First-principles data

## Co on Si's site near the interface of pseudomorphic Si0.75Ge0.25 on Si(001), 2.1 Å into the Si0.75Ge0.25 from interface 1, at a site bonded to 4 Si
HSE06 results
remark: one site in one model; this method missed its lab check
A<sub>iso</sub>(59Co) of the atom with the highest spin population, q = -1: -122.7 MHz